DFT results

Compound & Symmetry & Case & Functional & Remark & Result \\
\hline
intermetallic Ni$_4$AuGa$_3$ & No. 123 & - & r²SCAN & - & density of states N(E) averaged over approximately E$_F$ ± 0.2 eV 0.550 states/eV per atom \\
ScZnGaSi & Pmmm & on the lattice of ScZnGaAl & WC+SOC & doubtful & mean Fermi velocity ⟨v$_F$⟩ 6.139 10⁵ m/s \\